r2SCAN+rVV10 predicts that MnCo2Ga3 [#123] has a calculated band-gap energy of 0.00 eV.
r2SCAN+rVV10+SOC predicts that ZrHf2Se4Te2 [#156] has a calculated band-gap energy of 0.00 eV.